DFT results

Formula & Symmetry & Case & Theory & Remark & Result \\
\hline
Ga2NiFe5 & I4/mmm & -3% biaxial strain in the (100) plane, other dimensions held & CHGNet 0.3.0 (machine-learned potential) & - & min. optical phonon freq. at Γ (imag. as negative) -29.26 cm⁻¹ \\
RbKSb2F8 & C2 & - & DFT (r2SCAN) & - & min. optical phonon freq. at Γ (imag. as negative) 43.29 cm⁻¹; relative permittivity ε_r (electronic contribution, averaged over directions) 2.286; directionally averaged long-wavelength refractive index 1.512 \\
Hg4MgSSe4 & R3m & - & PBEsol0 & - & computed energy gap 0.84 eV \\
PbMgS2 & R-3m & - & hybrid DFT (HSE06) & - & formation energy from the elements -1.01 eV atom⁻¹ \\
GePTe3 & R-3 & -3% biaxial strain in the (0001) plane & rVV10 & - & ε_⊥ (normal to the (0001) plane) 4.863 % \\
CuCo3NbTa & R3m & +1.5% biaxial strain in the (0001) plane & PET-OMat-S (machine-learned potential) & - & E_strain 6.428 meV per atom; mean in-plane stress σ_∥ (positive = tensile) 5.151 GPa \\
WNbTaSi6 & Fmm2 & - & hybrid DFT (HSE06) & doubtful: it includes the strain energy of another functional's geometry & formation energy from the elements -0.44 eV atom⁻¹ \\
Al5PBi2Sb2 & R3m & +1.6% biaxial strain in the (0001) plane & PET-OMat-S (machine-learned potential) & without LO-TO splitting & maximum zone-center phonon frequency (no LO-TO splitting) 403 cm⁻¹ \\
AlCu2Mo & P6_3/mmc & - & DFT (PBEsol) & - & magnetic moment per atom 0.21 μB/atom \\
AgKCsF5 & Pmmm & - & DFT (PBEsol) & - & cell volume per atom 20.0 Å³/atom \\
Nb2HfC3 & Immm & - & DFT (r2SCAN) & - & ρ_calc 9.537 g cm⁻³; mean NN distance 2.259 Å; lattice constant a 3.204 Å; b-axis lattice constant 4.531 Å; c 9.605 Å; mean distance d_avg of the 6 nearest atoms from the Hf site 2.274 Å \\
B4P2AsSb & Amm2 & - & PET-OMAD-S+D3(BJ) (machine-learned potential) & - & Hill shear modulus 104.8 GPa; Hill-averaged Young's modulus 252.6 GPa; Poisson's ratio from the Hill-averaged bulk and shear moduli 0.205; theoretical Vickers hardness (H_v, empirical model) 15.82 GPa; longitudinal sound velocity v_l (polycrystalline) 7.705 km s⁻¹; polycrystalline shear wave velocity 4.693 km s⁻¹ \\
MgCaSrAsSb & Cmc2_1 & - & DFT (PBEsol) & - & computed direct band gap 1.016 eV \\
Al2GaCuIr2Ti3 & Amm2 & - & SevenNet-l3i5 (machine-learned potential) & - & compression modulus 158 GPa \\
PdInSn & P42/mmc & - & optB86b-vdW & - & formation energy from the elements -0.41 eV atom⁻¹ \\
NiCoPt2Ca2P4 & C222 & - & DFT (PBEsol) & - & formation energy from the elements -0.85 eV atom⁻¹ \\